When a freestanding (101)-oriented ZrO2 thin film 8 cation layers thick, cut from the ferroelectric orthorhombic Pca2_1 phase (polar axis: c, cell: 1x2 (74 Å²), positive face: F⁻ added, negative face: F replaces O, 3 of each per cell) is calculated with r2SCAN on r2SCAN+rVV10 geometries (remark: not checked against measurements), the electron potential energy in vacuum outside the positive polar surface minus that outside the negative one is 0.15 eV. We ran r2SCAN on r2SCAN+rVV10 geometries on a freestanding (101)-oriented Hf0.5Zr0.5O2 thin film 4 cation layers thick, cut from the ferroelectric orthorhombic Pca2_1 phase (polar direction c, Hf/Zr/Hf/Zr plane sequence, 1×2 slab cell, O²⁻ addition (positive face) and removal (negative face), 1 of each per 74 Å² cell) (remark: not checked against measurements; it may have no barrier to the lower form; only metastable) and found that its electron potential energy in vacuum outside the positive polar surface minus that outside the negative one is 0.02 eV. When a freestanding (001)-oriented HfO2 thin film 6 cation layers thick, cut from the ferroelectric orthorhombic Pca2_1 phase (4 H2O added per 26 Å² cell on each of the two surfaces, polar c axis, (+) and (−) faces those of the as-cut slab) is calculated with HSE06 on r2SCAN+rVV10 geometries (remark: not checked against measurements; the film left that phase as it relaxed, and what it became depends on the search; some molecules are loosely bound and turn easily; sensitive to the arrangement of H), the electron potential energy in vacuum outside the positive polar surface minus that outside the negative one is -1.57 eV. We ran LDA on r2SCAN+rVV10 geometries on a freestanding (0001)-oriented film of wurtzite ZnO (P63mc, 6 cation layers thick) ((2×2) surface cell, OH⁻ on the positive face and H⁺ on the negative face, 3 of each added per 36 Å²) (remark: not checked against measurements; unsure, as the film's gap is nearly or fully closed in r2SCAN+rVV10; sensitive to the arrangement of H) and found that its electron potential energy in vacuum outside the positive polar surface minus that outside the negative one is 1.91 eV. When a free-standing (0001) film of 6 cation layers cut from wurtzite (P63mc) GaN (2×2 cell, with 4 × (OH⁻ added on the positive face and H⁺ added on the negative face) per 35 Å² cell) is calculated with r2SCAN on r2SCAN+rVV10 geometries (remark: not checked against measurements; the relaxation didn't fully converge; unsure, as the film's gap is nearly or fully closed in r2SCAN+rVV10; sensitive to the arrangement of H), the electron potential energy in vacuum outside the positive polar surface minus that outside the negative one is 2.51 eV.